| Compound | Symmetry | Theory | Result |
|---|---|---|---|
| Li4BiCu3Sb6S14 | P3 | r²SCAN | theoretical energy band gap 0.9 eV |
| Ba3Cu2ScInO5Te2 | I4mm | HSE06 | theoretical energy band gap 1.0 eV |
| Ag2Hg2In | P-3m1 | r²SCAN | density 11.46 g/cm³; ΔE vs. competing phases 71 meV/atom; E_coh 1.78 eV/atom; DOS at EF 0.28 per eV per atom |
| NbTe2I2 | C2/m | optB86b-vdW | formation energy -0.4 eV/atom |